Calculated properties

Li6O2(O2) [C2/m] was studied in r²SCAN, where its shear elastic modulus equals 57 GPa and its elastic modulus (E) equals 138 GPa.